First-principles data

CsCl-type LiPd (#221) (after r2SCAN structural relaxation) was studied in r2SCAN+SOC, where its mean Fermi velocity v_F equals 10.8 ×10⁵ m/s. The reaction Ti-O + H2O → Ti-OH + H-O of one molecule with one Ti-O bond in amorphous SrTiO3 (at one 1.78 Å bond picked as typical, with the attacked Ti bonded to 4 O, and the leaving O to 1 Ti and 3 Sr at angles of 99°, 108° and 133° to the bond) was studied in PBE0-D3(BJ) on r2SCAN+rVV10 geometries (remark: a learned potential made the glass; the attacked bond doesn't fully break), where its calculated E_g (Γ point, TS) equals 5.33 eV and its calculated Γ-point electronic gap of the cell in the reaction's final state equals 5.13 eV. Within rev-vdW-DF2//r2SCAN+rVV10, the reaction PH3 → PH2* + H* (with the H going to the surface's O, opening one of the surface's Si-O bonds) on SiO₂ (amorphous, dried, strained exposed Si, 1.4 free OH/nm²) (A = 1.45 nm² per cell) (remark: not checked against measurements; one patch of a glass that a learned potential made; the slab has a lower form) is found to have an adsorbed-product state energy with respect to the isolated reactants of -1.10 eV. the gas-phase reaction AuMe3(NCMe) → AuMe3 + MeCN (NCMe: acetonitrile) was studied in a collision-limit estimate on r2SCAN-D4//PBE0-D3(BJ) (remark: not checked against measurements), where its upper bound on log10(k∞/s⁻¹) at 200 °C equals 7.5, its upper bound on log10(k∞/s⁻¹) at 300 °C equals 9.2 and its upper bound on log10(k∞/s⁻¹) at 400 °C equals 10.3. Within harmonic transition-state theory on r2SCAN+rVV10//rev-vdW-DF2, the reaction Hf(MeCp)(NH2)* → Hf(MeCp)(NH)* + H* on Hf/N-terminated HfN(100) (remark: the same calculation in rev-vdW-DF2 missed its lab check on barriers; the program warned about an electronic state; the barrier may be too low, as DFT didn't follow the whole path) is found to have a base-10 logarithm of the forward reaction rate constant in s⁻¹ at 200 °C of 6.2, a base-10 logarithm of the forward reaction rate constant in s⁻¹ at 300 °C of 7.3, a base-10 logarithm of the forward reaction rate constant in s⁻¹ at 400 °C of 8.1 and a base-10 logarithm of the per-site reverse rate constant in s⁻¹ at 300 °C and unit coverages of 2.2. Within B2GP-PLYP-D3(BJ)//ωB97X-D3(BJ), the RhF⁺ + Cl + 2e⁻ channel in electron ionization of gaseous RhFCl (remark: not checked against measurements) is found to have a thermochemical threshold at 0 K of 12.63 eV. Within transition-state theory with Eckart tunneling on r2SCAN-D4//ωB97X-D3(BJ), the gas-phase reaction MoOCl₄ + SiH₃N(CH₃)₂ → MoO(N(CH₃)₂)Cl₃ + SiH₃Cl (remark: not checked against measurements) is found to have a log₁₀ of the second-order rate constant (cm³ molecule⁻¹ s⁻¹) in the infinite-pressure limit at 100 °C of -20.2, a log₁₀ of the second-order rate constant (cm³ molecule⁻¹ s⁻¹) in the infinite-pressure limit at 200 °C of -19.4, a log₁₀ of the second-order rate constant (cm³ molecule⁻¹ s⁻¹) in the infinite-pressure limit at 300 °C of -18.9 and a log₁₀ of the second-order rate constant (cm³ molecule⁻¹ s⁻¹) in the infinite-pressure limit at 400 °C of -18.4. oxygen vacancy (V_O) close to the interface between amorphous HfO₂ and amorphous In₃GaZn₂O₈ (1.2 Å into the amorphous In3GaZn2O8 from interface 1, total charge +2, reaction: H in the O vacancy + H on a nearby anion → the vacancy + H2) was studied in r2SCAN (remark: one path at one site in one model; the H2 is bound to the site; not checked against measurements), where its ΔE‡ (forward) equals 2.41 eV, its E_a,rev equals 0.04 eV and its ΔE_rxn equals 2.37 eV. Slip by 1/6[11-2] on the (111) plane in cubic carbon (#227) (glide set, free-hole concentration of 10×10²⁰ cm⁻³) was studied in PBEsol on r2SCAN geometries (remark: not checked against measurements), where its unstable stacking energy, atoms relaxed only perpendicular to the fault plane equals 5084 mJ/m² and its generalised stacking fault energy at complete slip, with relaxation restricted to the normal direction equals 242 mJ/m². Within r2SCAN ΔSCF on r2SCAN+rVV10 geometries, a C atom (in C6H5S; bonded to H and 2 C, and to 2 Mo of the surface) of reacted PhSH (split into C6H5S (on Mo) and H (on Mo)) on adsorbate-free Mo(110) (adsorbate coverage of 0.89 per nm²) (remark: not checked against measurements; other products may be lower) is found to have a core-level C 1s binding-energy shift (relative to C bonded to H and 2 C in gaseous PhSH, 1.39 and 1.39 Å from its heavy neighbours, after adding the adsorbate-free surface's work function) of -0.94 eV, an initial-state part of the C 1s shift (relative to C bonded to H and 2 C in gaseous PhSH, 1.39 and 1.39 Å from its heavy neighbours, after adding the adsorbate-free surface's work function) of 1.87 eV and a final-state (screening) part of the C 1s shift (relative to C bonded to H and 2 C in gaseous PhSH, 1.39 and 1.39 Å from its heavy neighbours, after adding the adsorbate-free surface's work function) of -2.81 eV. Within LAK, an N vacancy in a stack of monoclinic ZrO2(010) between TiN(001) electrodes (4.2 Å inside the electrode from interface 1, at a site bonded to 6 Ti, 9.2×10¹³ per cm²) (remark: one site in one model; the oxide holds a little charge at the Fermi level; only its sign was checked against measurements) is found to have a ΔΦ_e, positive for increasing effective work function of -0.01 eV. Within HSE06-D3(BJ)//r2SCAN+rVV10, the reaction AlCl3(g) → AlCl2* + Cl* (dissociative adsorption) at two neighbouring atoms of a step's edge (bare C and bare C) on otherwise H-covered 4H-SiC(0001) with bilayer steps (2.62 nm² cell) (remark: r2SCAN+rVV10 missed its lab check on barriers; a higher saddle may lie on the way; a spin crossing wasn't calculated; the saddle covers only a later part of the step) is found to have an activation barrier relative to the start of the reaction pathway of 0.22 eV, a transition state energy with respect to the isolated reactants of -2.08 eV and an E_a,rev of 0.11 eV. CdI2-type VI2 (P-3m1) was studied in rev-vdW-DF2 (remark: open d shells are described poorly without a U; only collinear orders in a small cell were searched), where its net moment m per formula unit equals 3 μB and its largest local moment equals 2.80 μB. Within RPBE, a single Cu atom adsorbed on a pseudomorphic Al bilayer on Ru(0001) (remark: the same calculation in r2SCAN+rVV10 missed its lab check on metal adatoms; the adatom is metastable, as it's lower once it enters or rearranges the surface; the added element's arrangement is assumed) is found to have an adsorption energy referenced to the isolated gas-phase atom (negative if bound) of -2.092 eV. gas-phase negative ion formation via e⁻ + NbFCl₃ → NbCl₃⁻ + F was studied in CCSD(T)//ωB97X-D3(BJ) (remark: not checked against measurements), where its thermochemical threshold at 0 K equals 3.46 eV. Within HSE06, Ir at an interstitial site (Irᵢ) in m-hafnium oxide (overall spin moment 1 μB when the defect charge is +4, 0 μB when it is +3) (remark: an unsure charge correction) is found to have a mass-weighted structural difference ΔQ = (Σ m_i ΔR_i²)^½ between charge states +4 and +3 of 1.84 amu^½ Å and a largest shift in atomic position between the relaxed +4 and +3 charge states of 0.07 angstrom.